Calculated properties

- Ta4Ga3Al [No. 25], [001] axis strained by +1.5%, remaining dimensions unchanged: HSE calculated band gap 0.00 eV
- CdHg2S2Se [C2]: r²SCAN+rVV10 conduction-band effective mass 0.45 m₀
- Sn3C6Si5 [No. 160]: GGA-PBEsol average DOS within approximately ±0.4 eV of the Fermi level 0.195 states/eV per atom
- Ba2AgPd3Zn4 [C222]: HSE average DOS within approximately ±0.2 eV of the Fermi level 0.424 states/eV per atom
- SnAu2SbBi2 [No. 8], under an applied pressure of 4 GPa: PET-OMAD-S (machine-learned potential) (remark: doubtful) cell volume per atom 25.5 Å3/atom
- Sr2HfSnO6 [No. 225], under an applied pressure of 10 GPa: GGA-PBEsol (remark: doubtful) direction-averaged hole mass mh (harmonic mean) 1.135 m₀
- LiBa2AuAs2 [No. 187]: HSE calculated band gap 0.00 eV
- Sc6Ru3Ir2 [No. 71]: GGA-PBEsol average DOS within approximately ±0.4 eV of the Fermi level 0.569 states/eV per atom, shear modulus (VRH average) 50.17 GPa, VRH-averaged elastic modulus E 134.2 GPa, Poisson's ratio (Hill) 0.338, longitudinal sound velocity vl (polycrystalline) 4.947 km s⁻¹, isotropic aggregate VS 2.449 km s⁻¹